| crystal | system | theory | remark | axial ¹⁹³Ir hyperfine coupling b (A∥ = a + 2b) [MHz] |
|---|---|---|---|---|
| β-Si3N4 | Ir atom occupying a Si lattice site (Ir(Si)), charge -1, spin 1, about Cs symmetry, nucleus: Ir with 5 N at 1.94 to 2.51 Å, part of the defect and with the most spin | HSE06 | transition-metal guests' couplings missed their lab check; the ground state is unsure; the orbital term is left out, and may be large; the isotropic part lacks core polarization; in a test radical the isotropic part was over 25% off the all-electron value | -22.5 |